{"compound": "isolated system of one neutral vanadium atom and one neutral palladium atom", "system": "most stable electronic state found", "method": "scalar-relativistic r2SCAN", "energy of the HOMO with the atoms 0.25 Å apart [eV]": -2.12, "energy of the HOMO with the atoms 0.3 Å apart [eV]": -3.91, "energy of the HOMO with the atoms 0.35 Å apart [eV]": -3.63, "energy of the HOMO with the atoms 0.4 Å apart [eV]": -3.39, "energy of the HOMO with the atoms 0.45 Å apart [eV]": -3.30, "energy of the HOMO with the atoms 0.5 Å apart [eV]": -3.05}
{"compound": "amorphous multicomponent oxide with In, Ga and Zn cations in a mole ratio of 3:1:2", "system": "12 Ga atoms, no defects, quench #2", "method": "r²SCAN", "remark": "not checked against measurements; a learned potential made the glass", "mean initial-state 1s binding energy of the 6 Ga atoms bound to 4 O minus that of all Ga atoms [eV]": 0.03, "mean initial-state 1s binding energy of the 5 Ga atoms bound to 5 O minus that of all Ga atoms [eV]": 0.01}